First-principles data

Task: estimate the SG4 result for In5N2PAs2 in Cm.
Answer: average volume per atom 22 A^3/atom